brookite TiO₂ (Pbca), -1.2% (001) biaxial strain; PBEsol; energy relative to the unstrained structure 3.293 meV/atom; average in-plane stress (σ_xx + σ_yy)/2 (tensile > 0) -3.760 GPa
In2TeSe, sheet, +2% biaxial strain in its plane; PBE; energy relative to the unstrained structure 5.037 meV/atom; average in-plane stress (tensile positive) 1.003 N/m
NiAs-type MoN (P63/mmc), +2% uniaxial strain along [1-100]; MACE-MPA-0 (machine-learned potential); energy relative to the unstrained structure 6.089 meV/atom; tension-positive uniaxial stress 9.609 GPa
Ta₂O₅ (Pmmn), -0.5% (001) biaxial strain; PBE; energy relative to the unstrained structure 1.186 meV/atom; average in-plane stress (σ_xx + σ_yy)/2 (tensile > 0) -2.406 GPa
WMoS₂Se₂ (P3m1), +1% (0001) biaxial strain; GFN1-xTB (tight binding); energy relative to the unstrained structure 2.173 meV/atom; average in-plane stress (σ_xx + σ_yy)/2 (tensile > 0) 1.872 GPa
Li₂HOI (Pnma), [100]–[010] shear strain: +1.8%; PET-MAD-S 1.6+D3(BJ) (machine-learned potential) (remark: doubtful: it relaxed to a cell whose proportions differ from the given one's by over 8%); energy relative to the unstrained structure 0.008 meV/atom; shear component of the stress tensor 0.021 GPa
ferroelectric LiTaO3 (R3c), -1% biaxial strain in the (0001) plane; PET-MAD-S 1.6 (machine-learned potential); energy relative to the unstrained structure 1.543 meV/atom; average in-plane stress (σ_xx + σ_yy)/2 (tensile > 0) -2.383 GPa
kesterite Cu₂ZnSnS₄, [100]–[001] shear strain: +1.12%; LDA; energy relative to the unstrained structure 0.360 meV/atom; shear component of the stress tensor 0.546 GPa
cubic LaAlO₃, +2.4% (001) biaxial strain; PBEsol; energy relative to the unstrained structure 13.87 meV/atom; average in-plane stress (σ_xx + σ_yy)/2 (tensile > 0) 8.529 GPa
ZnWO4 (P2/c), +3% shear strain between [100] and [010]; PET-OMAD-S+D3(BJ) (machine-learned potential); energy relative to the unstrained structure 1.019 meV/atom; shear component of the stress tensor 1.036 GPa
Mg3B2O6 (Pnnm), -3% biaxial strain in the (010) plane; PET-OMat-S (machine-learned potential); energy relative to the unstrained structure 17.95 meV/atom; average in-plane stress (σ_xx + σ_yy)/2 (tensile > 0) -10.35 GPa
calcite-type GaBO₃, (101̄0) in-plane biaxial strain of +3%, no out-of-plane cell relaxation; PBEsol; energy relative to the unstrained structure 20.09 meV/atom; average in-plane stress (σ_xx + σ_yy)/2 (tensile > 0) 11.45 GPa